Calculated properties

[HSEsol] Ta2TiSi3C6 in P3m1, +3% biaxial strain in the (11-20) plane: strain energy per atom = 28.63 meV/atom, half-trace of the in-plane stress tensor (compression negative) = 12.80 GPa
[PET-MAD-S 1.6+D3(BJ) (machine-learned potential)] Rb2Al2BiAsH2 in Pm, No. 6, -1.6% uniaxial strain along [010]: strain energy per atom = 1.232 meV/atom, uniaxial stress (tension positive) = -0.959 GPa
[r2SCAN] MgPd3Cu2 in P-3m1, No. 164, +3% biaxial strain in the (10-10) plane: strain energy per atom = 16.30 meV/atom, half-trace of the in-plane stress tensor (compression negative) = 5.999 GPa
[MACE-MPA-0 (machine-learned potential)] Al4B3P3As4 in R3m, No. 160, -0.75% uniaxial strain along [0001]: strain energy per atom = 0.401 meV/atom, uniaxial stress (tension positive) = -0.945 GPa